Ag2CdSiSeTe3 [Cm, no. 8], biaxial ε_∥ = -2.4%, (100) plane by PET-OMat-S (machine-learned potential) → atomic volume 30.0 Å³/atom